DFT results

According to WC, trigonal GaBN2 (space group P3m1, No. 156) has a calculated band gap of 3.3 eV.